{"compound": "AlRh", "space_group": "Pm-3m, cubic", "system": "tungsten on the rhodium site, rich limits set by the pure elements or spontaneous vacancies, ignoring other compounds", "method": "RPBE on r2SCAN geometries", "remark": "not checked against measurements", "solution energy of W under Rh-rich conditions, relative to bulk W [eV]": 2.70, "solution energy of W under Al-rich conditions, relative to bulk W [eV]": 1.11}
{"compound": "Al3Nb", "space_group": "I4/mmm, tetragonal", "system": "gallium on the niobium site, rich limits set by the pure elements or spontaneous vacancies, ignoring other compounds", "method": "r2SCAN meta-GGA", "remark": "not checked against measurements", "solution energy of Ga under Nb-rich conditions, relative to bulk Ga [eV]": 3.80, "solution energy of Ga under Al-rich conditions, relative to bulk Ga [eV]": 1.87}
{"compound": "Al2Cu", "space_group": "I4/mcm, tetragonal", "system": "scandium on the aluminum site, rich limits set by the pure elements or spontaneous vacancies, ignoring other compounds", "method": "PBEsol on r2SCAN geometries", "remark": "not checked against measurements", "solution energy of Sc under Cu-rich conditions, relative to bulk Sc [eV]": -0.95, "solution energy of Sc under Al-rich conditions, relative to bulk Sc [eV]": -0.69}
{"compound": "WSi2", "space_group": "I4/mmm, tetragonal", "system": "palladium interstitial", "method": "RPBE on r2SCAN geometries", "remark": "not checked against measurements; may not be converged with the cell's size", "solution energy of Pd relative to bulk Pd [eV]": 4.12}
{"compound": "Pd2Si", "space_group": "P-62m, hexagonal", "system": "hafnium on the silicon site, the lowest of the inequivalent sites, rich limits set by the pure elements or spontaneous vacancies, ignoring other compounds", "method": "PBEsol on r2SCAN geometries", "remark": "not checked against measurements", "solution energy of Hf under Pd-rich conditions, relative to bulk Hf [eV]": -1.69, "solution energy of Hf under Si-rich conditions, relative to bulk Hf [eV]": 0.60}
{"compound": "HfN", "space_group": "Fm-3m, cubic", "system": "rhodium on the nitrogen site, rich limits set by the pure elements or spontaneous vacancies, ignoring other compounds", "method": "PBEsol on r2SCAN geometries", "remark": "not checked against measurements", "solution energy of Rh under Hf-rich conditions, relative to bulk Rh [eV]": 2.94, "solution energy of Rh under N-rich conditions, relative to bulk Rh [eV]": 4.84}
{"compound": "NbSi2", "space_group": "P6222, hexagonal", "system": "rhenium on the silicon site", "method": "RPBE on r2SCAN geometries", "remark": "not checked against measurements", "heat of solution of rhenium (references: bulk Re and bulk Si) [eV]": 2.41}
{"compound": "Zn_i in amorphous Y2O3", "system": "charge +1, Fermi level at mid-gap, mean over cells' lowest sites", "method": "HSE06 on r2SCAN geometries", "remark": "not checked against measurements; a learned potential made the glass; the glass settled further in some cells", "solution energy relative to an isolated Zn atom [eV]": -1.23}
{"compound": "WC", "space_group": "P-6m2, hexagonal", "system": "boron trapped by the tungsten vacancy, B next to 2 C, including the vacancy's formation, B taken from α-rhombohedral B, removed W referred to the pure element", "method": "r2SCAN meta-GGA", "remark": "not checked against measurements", "heat of solution without zero-point correction [eV]": 5.40}
{"compound": "MoC", "space_group": "P-6m2", "system": "Fe on C's site", "method": "r2SCAN meta-GGA", "remark": "not checked against measurements", "dissolution energy of Fe with bulk Fe and diamond as reference states [eV]": 4.98}
{"compound": "Mo3Si", "space_group": "Pm-3n, cubic", "system": "bismuth on the molybdenum site, rich limits set by the pure elements or spontaneous vacancies, ignoring other compounds", "method": "PBEsol on r2SCAN geometries", "remark": "not checked against measurements", "solution energy of Bi under Mo-rich conditions, relative to bulk Bi [eV]": 4.97, "solution energy of Bi under Si-rich conditions, relative to bulk Bi [eV]": 4.47}
{"compound": "AlTi2N", "space_group": "P63/mmc, hexagonal", "system": "sodium on the aluminum site", "method": "r2SCAN meta-GGA", "remark": "not checked against measurements", "heat of solution of sodium (references: bulk Na and bulk Al) [eV]": 3.16}
{"compound": "Ir_i in amorphous Zn2SiO4", "system": "charge +1, Fermi level at mid-gap, mean over cells' lowest sites", "method": "PBEsol on r2SCAN geometries", "remark": "not checked against measurements; a learned potential made the glass", "E_sol (ref. bulk Ir) [eV]": 2.06, "solution energy relative to an isolated Ir atom [eV]": -6.32}
{"compound": "AlTi2C", "space_group": "P63/mmc, hexagonal", "system": "lanthanum on the titanium site", "method": "RPBE on r2SCAN geometries", "remark": "not checked against measurements", "heat of solution of lanthanum (references: bulk La and bulk Ti) [eV]": 2.81}
{"compound": "NbC", "space_group": "Fm-3m", "system": "Ag on Nb's site", "method": "r2SCAN meta-GGA", "remark": "not checked against measurements", "heat of solution of silver (references: bulk Ag and bulk Nb) [eV]": 5.85}
{"compound": "Sb_i in amorphous Ru80P20", "system": "relaxed from the largest voids, mean over sites", "method": "r2SCAN meta-GGA", "remark": "not checked against measurements; a learned potential made the glass", "E_sol (ref. bulk Sb) [eV]": 0.99}
{"compound": "AlIr", "space_group": "Pm-3m, cubic", "system": "palladium on the iridium site", "method": "optB86b-vdW on r2SCAN geometries", "remark": "not checked against measurements", "heat of solution of palladium (references: bulk Pd and bulk Ir) [eV]": 0.39}
{"compound": "amorphous phase of Hf2Si2O5N2", "system": "one H2O molecule, at one cell's lowest site, centred 2.17 Å from the nearest atom of the undisturbed glass, closest contact H to O 1.76 Å", "method": "r2SCAN+rVV10", "remark": "not checked against measurements; a learned potential made the glass; for the intact gas, which may also react with the glass", "energy of solution from the gas phase (negative if energetically favourable) [eV]": -0.89, "solution-energy zero-point correction ΔE_ZPE [eV]": 0.13}
{"compound": "MoN", "space_group": "Pnma, orthorhombic", "system": "fluorine interstitial, most stable site, F next to 3 Mo and 4 N, host N displaced off the lattice sites, F taken from F2 gas", "method": "r2SCAN+rVV10 on rescaled r2SCAN geometries", "remark": "not checked against measurements; the defect's cell may have distorted, which slightly raises its energy", "heat of solution without zero-point correction [eV]": 1.51, "zero-point-corrected dissolution energy (zero-point term from r²SCAN) [eV]": 1.57}
{"compound": "ScAl3", "space_group": "Pm-3m, cubic", "system": "cadmium on the scandium site, rich limits set by the pure elements or spontaneous vacancies, ignoring other compounds", "method": "optB86b-vdW on r2SCAN geometries", "remark": "not checked against measurements", "solution energy of Cd under Al-rich conditions, relative to bulk Cd [eV]": 1.39, "solution energy of Cd under Sc-rich conditions, relative to bulk Cd [eV]": 3.31}
{"compound": "Ta2C", "space_group": "P-3m1, trigonal", "system": "zinc on the carbon site", "method": "PBEsol on r2SCAN geometries", "remark": "not checked against measurements", "dissolution energy of Zn with bulk Zn and diamond as reference states [eV]": 6.07}
{"compound": "Hf", "space_group": "P63/mmc, hexagonal", "system": "fluorine interstitial, most stable site, F next to 6 Hf, F taken from F2 gas", "method": "RPBE on rescaled r2SCAN geometries", "remark": "not checked against measurements", "heat of solution without zero-point correction [eV]": -3.01, "zero-point-corrected dissolution energy (zero-point term from r²SCAN) [eV]": -2.99}
{"compound": "VSi2", "space_group": "P6222", "system": "interstitial P, most stable site, P next to 4 Si and 4 V, P taken from PH3 with release of H2", "method": "r2SCAN+rVV10 on rescaled r2SCAN geometries", "remark": "not checked against measurements", "heat of solution without zero-point correction [eV]": 3.90, "zero-point-corrected dissolution energy (zero-point term from r²SCAN) [eV]": 3.74}
{"compound": "Ga_i in amorphous LaAlO3", "system": "charge 0, mean over cells' lowest sites", "method": "r2SCAN meta-GGA", "remark": "not checked against measurements; a learned potential made the glass; charge or spin leaves the guest in some cells", "E_sol (ref. bulk Ga) [eV]": 2.13, "solution energy relative to an isolated Ga atom [eV]": -0.70}
{"compound": "Al3Ru2", "space_group": "I4/mmm, tetragonal", "system": "germanium on the aluminum site, the lowest of the inequivalent sites", "method": "RPBE on r2SCAN geometries", "remark": "not checked against measurements", "heat of solution of germanium (references: bulk Ge and bulk Al) [eV]": 0.56}
{"compound": "amorphous Ta2O5", "system": "one triplet O2 molecule, at one cell's lowest site, centred 2.5 Å from the nearest atom of the undisturbed glass, closest contact O to O 2.65 Å", "method": "r2SCAN on r2SCAN+rVV10 geometries", "remark": "not checked against measurements; a learned potential made the glass; the search can miss sites where the gas takes an electron or reacts", "energy of solution from the gas phase (negative if energetically favourable) [eV]": 0.07}
{"compound": "NiSi", "space_group": "Pnma, orthorhombic", "system": "iodine interstitial, most stable site, I taken from I2 gas", "method": "RPBE on rescaled r2SCAN geometries", "remark": "not checked against measurements; the lowest interstitial has a host atom off its site, which may take a high barrier to reach; the small cell strains the interstitial, raising its energy", "heat of solution without zero-point correction [eV]": 6.53, "zero-point-corrected dissolution energy (zero-point term from r²SCAN) [eV]": 6.55}
{"compound": "extra Co atom in H-free amorphous silicon oxycarbide with 9% C", "system": "charge -1, Fermi level at mid-gap, mean over cells' lowest sites", "method": "DD-PBE0 on r2SCAN geometries", "remark": "not checked against measurements; the glass is a bond-switching model", "solution energy relative to an isolated Co atom [eV]": 0.11}
{"compound": "Al2Pt", "space_group": "Fm-3m, cubic", "system": "yttrium on the platinum site, rich limits set by the pure elements or spontaneous vacancies, ignoring other compounds", "method": "optB86b-vdW on r2SCAN geometries", "remark": "not checked against measurements", "solution energy of Y under Pt-rich conditions, relative to bulk Y [eV]": 3.31, "solution energy of Y under Al-rich conditions, relative to bulk Y [eV]": 0.66}
{"compound": "an extra Mo atom in hydrogenated amorphous silicon carbonitride (SiCN:H) with 21% H", "system": "charge +1, Fermi level at mid-gap, mean over cells' lowest sites", "method": "HSE06 on r2SCAN geometries", "remark": "not checked against measurements; the glass is a bond-switching model; the guest binds to a flaw of the glass in some cells; the glass settled further in some cells", "solution energy relative to an isolated Mo atom [eV]": -3.89}
{"compound": "Zn_i in amorphous Cu50Zr50", "system": "relaxed from the largest voids, mean over sites", "method": "r2SCAN meta-GGA", "remark": "not checked against measurements; a learned potential made the glass", "E_sol (ref. bulk Zn) [eV]": -0.08}
{"compound": "AlTa2C", "space_group": "P63/mmc, hexagonal", "system": "calcium on the aluminum site", "method": "RPBE on r2SCAN geometries", "remark": "not checked against measurements", "heat of solution of calcium (references: bulk Ca and bulk Al) [eV]": 2.68}